Crystal  Symmetry  Case  Method  Relaxation volume far from the fault [Å3]
TiSi2  Fddd  Si vacancy at the stacking fault on (001), with a shift of 1/4[110], axes b < a < c  DFT-r2SCAN  -0.2